{"formula": "Hg₆S₂SeTe₃", "sg": "Pmmm, orthorhombic", "xc": "PET-OMAD-S (machine-learned potential)", "remark": "without LO-TO splitting", "top zone-centre optical mode [cm⁻¹]": 180}
{"formula": "Nb₂RuTi₃", "sg": "P6₃/mmc, hexagonal", "xc": "HSE06", "remark": "without LO-TO splitting", "top zone-centre optical mode [cm⁻¹]": 402}